Simulation summary

MnGeO$_{3}$ (Pbca)
functional: PBE+D3
remark: D3 may have made this false
calculated E$_{g}$^dir: 0.38 eV

scheelite-type BaWO4 (I41/a)
functional: r²SCANh
E$_{f}$: -2.86 eV/atom
experiment: formation enthalpy -402 kcal/mol (298 K)